Calculated properties

Crystal & Space group & Case & Theory & Remark & Result \\
\hline
Ta2NbAsP2(010) surface & Amm2, #38 & slab thickness = 19.9 Å & vdW-DF3-opt1 & - & work function 4.50 eV \\
GeTe (germanium telluride) & - & thin (100)-oriented layer, approximately 12 Å thick, with Cd on the outermost Ge sites & PBEsol & - & mean distance to the nearest neighbour 2.880 Å; height between the outermost atoms 9.309 Å; distance from a replaced site to the nearest atom of the rest of the film 2.878 Å \\
KNaPH(11-20) surface & P3m1, #156 & slab thickness = 14.9 Å & PBEsol & - & surface energy 0.30 J/m² \\
Zr2TiGa2 & P4/mbm, #127 & - & r2SCAN+D3(BJ)-ATM & - & volume 18.8 Å³ per atom \\
Mg4Pt2Ag5Pd & Cm, #8 & - & r2SCAN & - & density 9.377 g/cm³; mean distance to the nearest neighbour 2.773 Å; lattice constant a 7.881 Å; lattice constant b 8.268 Å; lattice constant c 6.472 Å; β of the conventional cell 107.9 ° \\
Li4Pb2SnGeS4Se4 & P2, #3 & - & DD-RSH-CAM & - & calculated band gap 2.67 eV \\
WSeTe & C2/m, #12 & 2D sheet, 2-layer & r2SCAN+D3(BJ) & - & density of states within about 0.2 eV of the Fermi level 0.236 states/eV per atom \\
ordered PbS0.25Se0.75(001) surface & P21/m, #11 & slab thickness = 12.1 Å & PET-OMAD-S (machine-learned potential) & - & surface energy 0.20 J/m² \\
SrSiV2O8 & P-3 & (10-10) surface, 9.2 Å film & optB86b-vdW & doubtful: it includes the strain energy of another functional's geometry & surface energy 0.94 J/m² \\
ZrFeSb(11-20) surface & P63mc, #186 & slab thickness = 4.3 Å & PBEsol & - & work function 4.24 eV \\
MgSnGe2O7 & C2, #5 & - & SevenNet-0+D3(BJ) (machine-learned potential) & - & bulk modulus 135 GPa \\
GdB2 (gadolinium diboride) & P6/mmm, #191 & (11-20) surface plane, slab thickness = 8.2 Å & PBEsol & - & net moment 2.36 μB per atom \\
FeCoGaSi & F-43m & (110) surface, 3.9 Å film & PBEsol & - & work function 4.85 eV \\
Hf2Zn3In & Fmmm & neutral Hf vacancy (next to 2 Hf, 2 In and 10 Zn), 36-atom cell & r2SCAN & - & density of states within about 0.4 eV of the Fermi level 0.464 states/eV per atom \\
Au8In3 & C2/m, #12 & Ag atom occupying an In lattice site (next to 11 Au and 1 In), 1/9 substitution & PBEsol & - & substitution energy 0.22 eV \\
Sc4Li2Al3Ga & Amm2, #38 & - & r2SCAN+rVV10 & - & density of states within about 0.4 eV of the Fermi level 0.689 states/eV per atom; energy of mixing from Sc2LiGa2 and Sc2LiAl2 in the P4/mbm structure 1.571 meV/atom \\